Q: What does RPBE on rescaled rev-vdW-DF2 geometries give for a chemisorbed atomic N layer on the Pt(111) surface (N areal density 10.6 atoms nm⁻²) (remark: the same calculation in rev-vdW-DF2 missed its lab check on pure metals; metastable, as a structure with two adatoms bonded lies lower)?
A: The mean adsorption energy per N atom (N taken from gaseous NH3 minus 3/2 H2, negative if exothermic) is 2.23 eV.